{"compound": "B2NP", "space_group": "P-6m2", "system": "at 2 GPa", "method": "GLLB-SC", "harmonic average of the effective mass of holes over crystal directions [m_0]": 0.097}
{"compound": "BeMg3Hg3Se7", "space_group": "#160", "system": "on the lattice of BeMg3Hg3S7", "method": "DFT (LDA)", "harmonic average of the effective mass of holes over crystal directions [m_0]": 0.166}
{"compound": "HgMgS2", "space_group": "P3m1", "method": "DFT-PBEsol", "harmonic average of the effective mass of holes over crystal directions [m_0]": 0.300, "Voigt–Reuss–Hill shear modulus [GPa]": 16.12, "modulus of elasticity (Hill average) [GPa]": 44.29, "elastic modulus C11 [GPa]": 82.80, "elastic modulus C12 [GPa]": 51.69}
{"compound": "PbSn5C6", "space_group": "P3m1", "method": "PBEsol+D3", "harmonic average of the effective mass of holes over crystal directions [m_0]": 0.177}
{"compound": "ordered Sn0.2Si0.8C", "space_group": "#160", "method": "PW91", "harmonic average of the effective mass of holes over crystal directions [m_0]": 0.611}
{"compound": "Sr2HfTiO6", "space_group": "#225", "system": "+2.4% biaxial strain in the (001) plane, other dimensions held", "method": "DFT-PBEsol", "harmonic average of the effective mass of holes over crystal directions [m_0]": 1.234, "total energy per atom referenced to zero strain [meV per atom]": 18.19, "avg. in-plane stress (+ = tension) [GPa]": 9.271}
{"compound": "GaBAsSb", "space_group": "#160", "method": "revPBE+D3(BJ)", "harmonic average of the effective mass of holes over crystal directions [m_0]": 0.137}
{"compound": "GeSiN2O", "space_group": "Cc", "system": "-3% biaxial strain in the (001) plane", "method": "DFT-PBE", "harmonic average of the effective mass of holes over crystal directions [m_0]": 2.442, "avg. in-plane stress (+ = tension) [GPa]": -7.019}
{"compound": "Y3TaO7", "space_group": "C2221", "method": "revTPSS", "harmonic average of the effective mass of holes over crystal directions [m_0]": 1.843}
{"compound": "ordered AlAs0.5Sb0.5", "space_group": "#216", "system": "-1.5% biaxial strain in the (001) plane", "method": "DFT-PBE", "harmonic average of the effective mass of holes over crystal directions [m_0]": 0.195}
{"compound": "titanium dioxide(B)", "system": "+0.75% biaxial strain in the (100) plane", "method": "GFN1-xTB (tight binding)", "remark": "doubtful", "harmonic average of the effective mass of holes over crystal directions [m_0]": 3.179, "experiment": "unstrained TiO2 (anatase, I41/amd): hole mass 0.8 m_e (298 K)"}
{"compound": "cubic potassium hexachlorotellurate", "method": "revPBE+SOC", "harmonic average of the effective mass of holes over crystal directions [m_0]": 2.960}
{"compound": "ZnAl2SiO6", "space_group": "#164", "system": "at 4.5 GPa", "method": "DFT (LDA)", "harmonic average of the effective mass of holes over crystal directions [m_0]": 1.361}
{"compound": "MgCd2Zn3Se6", "space_group": "#157", "system": "+2.4% uniaxial strain along [1-100]", "method": "DFT-PBEsol", "harmonic average of the effective mass of holes over crystal directions [m_0]": 0.282}
{"compound": "ScYSi2O7", "space_group": "C2", "method": "DFT-PBEsol", "remark": "doubtful", "harmonic average of the effective mass of holes over crystal directions [m_0]": 2.395}
{"compound": "Sc2AlGaO6", "space_group": "#8", "system": "at 8 GPa", "method": "DFT-PBEsol", "remark": "doubtful", "harmonic average of the effective mass of holes over crystal directions [m_0]": 1.466}